| Crystal | System | Functional | Ground-state QTAIM charge of Rh [e] | Bader atomic charge q(Rh) in the core-hole final state, hole charge counted [e] |
|---|---|---|---|---|
| bare Rh(111) | surface Rh atom (bonded to 9 Rh, and to Cl of the adsorbate; 0.1 Å above the adsorbate-free surface's top heavy atom) beside intact adsorbed HfCl4, coverage 1.01 per nm² | r2SCAN on r2SCAN+rVV10 geometries | 0.07 | -0.05 |